Simulation summary

At the r2SCANh level, PbGeSi4N8 (I-4) (+4.5% shear strain between [100] and [001]) shows a calculated band gap of 3.0 eV.